Computed values

formula, system, theory, remark, log10 of the rate constant of the reaction from the adsorbed state in s⁻¹ (250 °C)
methylated a-SiO₂ (SiOCH model) with 2.8 Si-CH₃ and 1.4 OH per nm², "reaction [CHO2]* + Ru(tmm)(CO)3 → [CHO2]Ru(tmm)(CO)2* + CO (Ru(tmm)(CO)3 = tricarbonyl(trimethylenemethane)ruthenium) at a full inhibitor layer of HCOOH (bound by HCOOH + OH* → CHO2* + H2O; 1.4 per nm²), less one molecule per cell,, 1.45 nm² cell, gas at 10 Pa", transition-state theory on ωB97M-V//r2SCAN+rVV10, "not checked against measurements; from a constrained structure, not a true saddle; one patch of a glass that a learned potential made; the slab may have a lower form; with estimated vibrations", -5.3